Calculated properties

According to CCSD(T)//ωB97X-D3(BJ), electron ionization of gaseous InCl2(PH3) with neutral loss of InCl2 to leave PH3⁺ and 2 free electrons (remark: not checked against measurements) has a thermochemical threshold at 0 K of 10.24 eV. According to r2SCAN-D4//ωB97X-D3(BJ), the gas-phase dissociative ionization e⁻ + V(OH)4 → V(OH)3⁺ + OH + 2 e⁻ (remark: not checked against measurements) has a thermochemical threshold at 0 K of 11.44 eV. At the PBE0-D3(BJ)//ωB97X-D3(BJ) level, electron-impact cracking of GeF2(NH2) gas to GeF2⁺ + NH2 + 2e⁻ (remark: not checked against measurements) shows a thermochemical threshold at 0 K of 12.84 eV. At the B2GP-PLYP-D3(BJ)//ωB97X-D3(BJ) level, dissociative ionization of gaseous GaHFCl into GaHF + Cl⁺ + 2 e⁻ by electron impact (remark: not checked against measurements) shows a thermochemical threshold at 0 K of 17.21 eV. At the CCSD(T)//ωB97X-D3(BJ) level, the gas-phase dissociative electron attachment e⁻ + Ga(NH2) → Ga + NH2⁻ (remark: not checked against measurements) shows a thermochemical threshold at 0 K of 2.97 eV. According to B2GP-PLYP-D3(BJ)//ωB97X-D3(BJ), dissociative electron capture by gaseous RuOCl to give RuO⁻ and atomic chlorine (remark: not checked against measurements; a ground state's spin is unsure; spin-contaminated) has a thermochemical threshold at 0 K of 2.41 eV. At the B2GP-PLYP-D3(BJ)//ωB97X-D3(BJ) level, the gas-phase dissociative ionization e⁻ + CuF(NH2) → CuF⁺ + NH2 + 2 e⁻ (remark: not checked against measurements) shows a thermochemical threshold at 0 K of 12.79 eV. According to B2GP-PLYP-D3(BJ)//ωB97X-D3(BJ), electron-attachment-induced dissociation of gaseous OsI into Os⁻ and a neutral iodine atom (remark: not checked against measurements) has a thermochemical threshold at 0 K of 1.52 eV.